Compound & Case & Theory & Remark & Result \\
\hline
4H-SiC & complex of a silicon vacancy and vanadium replacing silicon, 4H polytype, charge -2, spin 1/2, on the hexagonal site of Si and the quasi-cubic site of Si, about C1 symmetry, nucleus: Si with 4 C at 1.83 to 1.91 Å, 1.83 Å from the atom with the most spin, the higher in isotropic coupling's size of 2 such & HSE06 hybrid DFT & the ground state is unsure & spin-up minus spin-down electron count in the atom's Voronoi cell 0.009 electrons; l = 0 projected spin population in the atom's PAW sphere -0.003 electrons; PAW-sphere p spin population of the atom -0.006 electrons; integrated d spin density inside the atomic PAW sphere 0.011 electrons \\
ferroelectric orthorhombic HfO$_2$ & complex of hydrogen at an interstitial site and aluminum replacing hafnium, charge -1, spin 1/2, about C1 symmetry, nucleus: Hf with 7 O at 2.05 to 2.23 Å, 3.44 Å from the atom with the most spin & r2SCAN on HSE06 geometries & this charge is never the stable one; the electron may be partly the host's own & spin-up minus spin-down electron count in the atom's Voronoi cell 0.021 electrons \\